crystal & symmetry & functional & heat of formation [eV per atom] \\
\hline
GaInO3 & R32 & DFT (PBEsol) & -1.7 \\
triclinic Ga2Al2CaO7 & P-1, No. 2 & MACE-MPA-0+D3(BJ) (machine-learned potential) & -2.8 \\